DFT results

rVV10 predicts that a 2D form of PbGe2Br6 (C2/m, monoclinic) (1-layer-thick film) has an ionization potential (IP) of 6.84 eV. HSE06 gives Nb substituting for Ta (Nb_{Ta}) in Ti7TaC4 (R3m, rhombohedral) (1-in-4 replacement) an electronic density of states near the Fermi level (within about 0.4 eV) of 0.359 states/eV per atom. optB88-vdW predicts that Nb12Ga6BC5 (P-31m) has an electronic density of states near the Fermi level (within about 0.4 eV) of 0.411 states/eV per atom. PBEsol predicts that La2AgCu (Pmn2_1, orthorhombic) has a Debye temperature ΘD from the average sound velocity of 158.8 K. mBEEF predicts that a neutral Ca monovacancy (V_{Ca}) in CaInN (P4/nmm, tetragonal) (cell size N_atoms = 24) has an electronic density of states near the Fermi level (within about 0.4 eV) of 0.260 states/eV per atom. PBEsol gives H substituting for O (site 2 of 4) in Ba4Ti3O10 (Fmm2) (1 in 20) a theoretical highest occupied to lowest unoccupied eigenvalue gap of 0.000 eV. TM gives Te substituting for Br (Te_{Br}) (5-fold site) in Rb2HfClBr5 (I4mm, tetragonal) (1-in-20 replacement) a net spin magnetization integrated over the cell of 1 μ_B and a largest atomic spin magnetic moment of 0.435 μ_B. r2SCAN gives Pt substituting for Ni (Pt_{Ni}) in ZrFeNi4 (F-43m, cubic) (1-in-16 replacement) (remark: doubtful) a net spin magnetization integrated over the cell of 16.45 μ_B. r2SCAN predicts that KIrS2(11-20) (R3m, rhombohedral) (16.6 Å slab) has an ionization potential (IP) of 3.45 eV. PBEsol predicts that Ca6YSe8 (I4/mmm, tetragonal) has an electronic density of states near the Fermi level (within about 0.4 eV) of 0.378 states/eV per atom. SevenNet-l3i5 (machine-learned potential) predicts that Hf4C2AsTe (P-6m2) has a minimum optical phonon frequency ω_min at the Γ point (imaginary modes negative) of 47.89 cm⁻¹. PBEsol gives Sc4Hf3ZrIr4Co4 (P-43m, cubic) an electronic density of states near the Fermi level (within about 0.4 eV) of 0.748 states/eV per atom and a ScHfIrCo–ScZrIrCo mixing energy (F-43m endmembers as reference) of 0.230 meV atom⁻¹. r2SCAN+rVV10 predicts that MnFe3Co2 (Cmmm, orthorhombic) has a theoretical energy band gap of 0.00 eV. PBEsol predicts that PdAu6Al (Fmmm) has a volume per atom of 16.3 Å^3/atom. r2SCAN gives a neutral Ni monovacancy (V_{Ni}) (site 4 of 4) in Hf2Ni9Al (P4/mmm, tetragonal) (cell size N_atoms = 48) an average outward relaxation of the first-neighbor shell around the defect of -0.019 angstrom and a largest displacement magnitude among host-lattice atoms of 0.110 angstrom. PBEsol predicts that Mg2MoWSe8 (P2, monoclinic) has a theoretical energy band gap of 0.00 eV. LDA gives the (110) surface of half-Heusler ScNiBi (F-43m) (4.4 Å film) a theoretical minimum direct energy gap of 0.409 eV. r2SCAN gives Al21Si2P10As9 (P1, triclinic) (two solute atoms near each other) (remark: doubtful) a pair interaction energy (negative = attractive) of -0.604 eV. r2SCAN predicts that Co3Cu3Ni2 (P2/m, monoclinic) has an electronic density of states near the Fermi level (within about 0.4 eV) of 0.784 states/eV per atom, a spin polarisation near the Fermi level of -64.26 % and a largest atomic spin magnetic moment of 1.951 μ_B. BEEF-vdW gives Na4Zn2TiSnS2Se6 (Cm) an average electron effective mass of 0.27 m0. mBEEF gives MgBeSn2P4 (I-4, tetragonal) an average electron effective mass of 0.28 m0. r2SCAN predicts that Sn substituting for Si (Sn_{Si}) in Mn2Ni3Si (P6_3/mmc, hexagonal) (1-in-6 replacement) has a unit-cell parameter a of 4.800 angstrom, a c-axis length of 7.400 angstrom, an average distance from the impurity site to the 6 nearest atoms of 2.478 angstrom and a relative change in volume per atom of 2.513 %. HSEsol predicts that Rh8Sn(001) (I4/mmm, tetragonal) (5.8 Å slab) has a theoretical energy band gap of 0.00 eV. r2SCAN gives V3Ru (Fm-3m) a formation enthalpy of -0.33 eV/atom.